Computed values

DFT-PBE gives stishovite (SiO2) (remark: doubtful) an energy relative to the C2 structure of 155.2 meV/atom.
rigid-ion Morse (force field) predicts that ordered Mg0.5Zn0.5O (P3m1, trigonal) has an energy relative to the C2 structure of -21.01 meV/atom.